First-principles data

## gold adatom defect on an unsupported 2H-WSe2 monolayer with 2% in-plane biaxial tensile strain
HSE06 results
remark: a charge is only barely stable; such values missed their lab check
transition level ε(0/−) measured from the VBM: 1.75 eV
transition level ε(0/−) measured down from the CBM: 0.04 eV
vacuum-aligned ε(0/-1): -3.81 eV

## ferroelectric LiTaO3, Fe_Ta center
r2SCAN with HSE06 band edges results
remark: less sure for a partly filled d or f shell; an unsure finite-size correction; the carriers may be the host's own; a charge may not be stable; the host's gap is unsure; this method missed its lab check
transition level ε(5+/4+) measured from the VBM: 0.40 eV
transition level ε(5+/4+) measured down from the CBM: 5.04 eV

## wurtzite ZnO, Sn_Zn-Ag_Zn associate, in its lowest form at each charge
DD-r2SCAN results
remark: not checked against measurements
transition level ε(2+/+) measured from the VBM: 0.76 eV
d(ET − EV)/dp, +2/+1 level: -10 meV/GPa
linear pressure coefficient of E_CBM − ε(+2/+1): 25 meV/GPa

## rhombohedral YOF, C_i center
HSE06 results
remark: a lower state may be missing; the host's gap may be too narrow; this method missed its lab check
transition level ε(−/2−) measured from the VBM: 4.36 eV
transition level ε(−/2−) measured down from the CBM: 2.28 eV

## cubic Y2O3, Bi_Y center, in its lowest form at each charge
DD-r2SCAN results
remark: not checked against measurements
transition level ε(2+/0) measured from the VBM: 2.56 eV
d(ET − EV)/dp, +2/0 level: 26 meV/GPa
linear pressure coefficient of E_CBM − ε(+2/0): 3 meV/GPa

## Al2SbAs (space group P-4m2, no. 115), Be_Al center, an ordered alloy
HSE06 results
remark: spin-orbit coupling matters here, and is left out; may be too deep; not checked against measurements
transition level ε(0/−) measured from the VBM: 0.21 eV
transition level ε(0/−) measured down from the CBM: 1.13 eV

## alpha-Al2O3, Ag_i center, in its lowest form at each charge
r2SCAN results
remark: the same atoms are lower as another defect; not checked against measurements
transition level ε(3+/2+) measured from the VBM: 0.47 eV
d(ET − EV)/dp, +3/+2 level: -11 meV/GPa
linear pressure coefficient of E_CBM − ε(+3/+2): 61 meV/GPa

## monoclinic HfO2 (space group P21/c), Sc on Hf's site next to interstitial Cu, net spin 0 μB at charge 0 and 1 μB at charge -1, in a metastable form at charge 0
r2SCAN results
remark: one charge is never the lowest (negative U); this method missed its lab check
transition level ε(0/−) measured from the VBM: 4.30 eV
transition level ε(0/−) measured down from the CBM: 0.28 eV

## 4H-SiC, Mg_Si-B_Si associate, on the quasi-cubic site of Si and the quasi-cubic site of Si, net spin 2 μB at charge -1 and 1 μB at charge -2
r2SCAN results
remark: the spin is unsure; this method missed its lab check
transition level ε(−/2−) measured from the VBM: 0.78 eV
transition level ε(−/2−) measured down from the CBM: 1.83 eV

## Dy2O3 (space group Ia-3), Re on Dy's site, on the 8a site with 6 O neighbours at a mean 2.28 Å
DD-RSH-CAM results
remark: spin-orbit coupling matters here, and is left out; less sure for a partly filled d or f shell; the host's gap may be too wide
transition level ε(4+/3+) measured from the VBM: 1.57 eV
transition level ε(4+/3+) measured down from the CBM: 5.16 eV
transition level ε(3+/2+) measured from the VBM: 2.38 eV
transition level ε(3+/2+) measured down from the CBM: 4.35 eV
transition level ε(2+/+) measured from the VBM: 2.97 eV
transition level ε(2+/+) measured down from the CBM: 3.76 eV

## an extra Y atom in amorphous silicon oxycarbide with 9% C and no H, mean over cells' lowest sites
r2SCAN+rVV10 on r2SCAN geometries results
remark: not checked against measurements; the glass is a bond-switching model; a charge between them is left out, as it didn't stay on the guest
transition level ε(3+/+) measured from the VBM: 1.92 eV

## Ag atom inserted into amorphous LaAlO3, mean over cells' lowest sites
r2SCAN+rVV10 on r2SCAN geometries results
remark: not checked against measurements; a learned potential made the glass
transition level ε(+/−) measured from the VBM: 3.03 eV

## ZrSiO4 (space group I41/amd), Ce on Si's site
HSE06 results
remark: less sure for a partly filled d or f shell; the carriers may be the host's own; a charge may not be stable; the host's gap may be too narrow; not checked against measurements
transition level ε(2+/0) measured from the VBM: 1.18 eV
transition level ε(2+/0) measured down from the CBM: 5.28 eV

## wurtzite AlN, Au_Al center, net spin 2 μB at charge 0 and 1 μB at charge -1
r2SCAN results
remark: this method missed its lab check
transition level ε(0/−) measured from the VBM: 1.58 eV
transition level ε(0/−) measured down from the CBM: 3.33 eV

## C (space group Fd-3m, no. 227), Co_C center, net spin 0 μB at charge +1 and 1 μB at charge 0
HISS results
remark: this method missed its lab check
transition level ε(+/0) measured from the VBM: 2.05 eV
transition level ε(+/0) measured down from the CBM: 3.97 eV

## cristobalite-like GeSe2 (space group I-42d, no. 122), Ir_Ge center
G0W0@r2SCAN + r2SCAN+rVV10 relaxation energies results
remark: spin-orbit coupling matters here, and is left out; less sure for a partly filled d or f shell; not converged with the cell's size; not checked against measurements
transition level ε(+/0) measured from the VBM: 0.79 eV
transition level ε(0/−) measured from the VBM: 1.42 eV

## rhombohedral LaAlO3, Si_La center
r2SCAN with HSE06 band edges results
remark: r2SCAN misplaces the host's 4f levels; the host's gap may be too narrow; this method missed its lab check
transition level ε(+/−) measured from the VBM: 3.50 eV
transition level ε(+/−) measured down from the CBM: 1.82 eV

## HfZrO4 (space group Pc), Mg on Hf's site next to interstitial H, net spin 1 μB at charge 0 and 0 μB at charge -1, in a metastable form at charge 0
DD-r2SCAN results
remark: one charge is never the lowest (negative U); the host itself traps this carrier about as well
transition level ε(0/−) measured from the VBM: 1.05 eV
transition level ε(0/−) measured down from the CBM: 5.28 eV

## an extra Ir atom in amorphous Si2N2O, mean over cells' lowest sites
r2SCAN+rVV10 on r2SCAN geometries results
remark: not checked against measurements; a learned potential made the glass; the guest binds to a flaw of the glass in some cells; inside a band
transition level ε(3+/2+) measured from the VBM: -1.06 eV
transition level ε(2+/+) measured from the VBM: -0.09 eV

## c-Si, Cr_i-In_Si associate, in its lowest form at each charge
HSE06 results
transition level ε(+/0) measured from the VBM: 0.35 eV
d(ET − EV)/dp, +1/0 level: 2 meV/GPa
linear pressure coefficient of E_CBM − ε(+1/0): -20 meV/GPa

## orthorhombic SrBi2Ta2O9 (space group Cmc2_1, no. 36), Mo_Ta center
G0W0@r2SCAN + r2SCAN relaxation energies results
remark: less sure for a partly filled d or f shell; the host's gap is unsure; not converged with the cell's size; not checked against measurements
transition level ε(+/0) measured from the VBM: 2.72 eV
transition level ε(0/−) measured from the VBM: 3.62 eV

## zinc-blende GaSb (space group F-43m), I on Sb's site
G0W0@r2SCAN + r2SCAN+rVV10 relaxation energies results
remark: an unsure finite-size correction; not converged with the cell's size; spin-orbit coupling matters here, and is left out; a charge may not be stable; not checked against measurements
transition level ε(2+/+) measured from the VBM: 0.85 eV

## zinc-blende InP (space group F-43m, no. 216), Sb_In center, net spin 0 μB at charge +2 and 1 μB at charge +1
HSE06 results
transition level ε(2+/+) measured from the VBM: 0.86 eV
transition level ε(2+/+) measured down from the CBM: 0.49 eV

## interstitial oxygen in low-density amorphous InGaZnO4 (5.24 g/cm³), at a site where it rests at charge 0 as a peroxide ion, with O bonded to Ga at 1.99 Å, In at 2.21 Å, and O bonded to Zn at 2.07 Å, In at 2.25 Å, Zn at 2.29 Å
r2SCAN results
remark: a learned potential made the glass; not checked against measurements, and a related check on crystals missed; one site in one model; includes a lasting rearrangement of the glass
transition level ε(0/2−) measured from the VBM: 0.34 eV

## Al8SbAs7 (space group F-43m, no. 216), F_As center, an ordered alloy, on the 24g site with 4 Al neighbours at a mean 2.47 Å
DD-RSH-CAM results
transition level ε(2+/0) measured from the VBM: 0.66 eV
transition level ε(2+/0) measured down from the CBM: 1.13 eV

## hafnon (HfSiO4), P_Si-B_Si associate, in its lowest form at each charge
HSE06 results
remark: not checked against measurements
transition level ε(+/0) measured from the VBM: 0.95 eV
d(ET − EV)/dp, +1/0 level: -7 meV/GPa
linear pressure coefficient of E_CBM − ε(+1/0): 32 meV/GPa

## zinc-blende BP, Re_B center
HSE06 results
remark: spin-orbit coupling matters here, and is left out; less sure for a partly filled d or f shell; a charge may not be stable
transition level ε(+/0) measured from the VBM: 0.03 eV
transition level ε(+/0) measured down from the CBM: 1.93 eV

## β-Si3N4 (space group P6_3/m, no. 176), Ti_Si-Mg_Si associate, in its lowest form at each charge
HSE06 results
remark: its two charges lie on unlike sites or axes; not checked against measurements
transition level ε(0/−) measured from the VBM: 1.09 eV
d(ET − EV)/dp, 0/-1 level: 21 meV/GPa
linear pressure coefficient of E_CBM − ε(0/-1): -8 meV/GPa

## zinc-blende AlP (space group F-43m, no. 216), Pd_Al center
DD-RSH-CAM results
remark: less sure for a partly filled d or f shell
transition level ε(+/0) measured from the VBM: 0.59 eV
transition level ε(+/0) measured down from the CBM: 1.90 eV
transition level ε(0/−) measured from the VBM: 1.18 eV
transition level ε(0/−) measured down from the CBM: 1.31 eV
transition level ε(−/2−) measured from the VBM: 2.12 eV
transition level ε(−/2−) measured down from the CBM: 0.37 eV

## one Sb interstitial in hydrogenated amorphous silicon carbide, a-SiC:H, at 42% H, mean over cells' lowest sites
PBEsol on r2SCAN geometries results
remark: not checked against measurements; the glass is a bond-switching model
transition level ε(+/0) measured from the VBM: 0.69 eV
transition level ε(0/−) measured from the VBM: 1.70 eV

## cubic Sc2O3, Rh_Sc center, on the 8a site with 6 O neighbours at a mean 2.12 Å
HSE06 results
remark: less sure for a partly filled d or f shell; the host's gap may be too narrow
transition level ε(2+/+) measured from the VBM: 0.73 eV
transition level ε(2+/+) measured down from the CBM: 4.98 eV
transition level ε(+/0) measured from the VBM: 1.66 eV
transition level ε(+/0) measured down from the CBM: 4.05 eV
transition level ε(0/−) measured from the VBM: 4.05 eV
transition level ε(0/−) measured down from the CBM: 1.66 eV

## InAl3P4 (space group P-43m), Cr on Al's site, an ordered alloy
r2SCAN with HSE06 band edges results
remark: less sure for a partly filled d or f shell; the host's gap may be too narrow; this method missed its lab check
transition level ε(+/0) measured from the VBM: 0.64 eV
transition level ε(+/0) measured down from the CBM: 1.76 eV
transition level ε(0/−) measured from the VBM: 1.54 eV
transition level ε(0/−) measured down from the CBM: 0.86 eV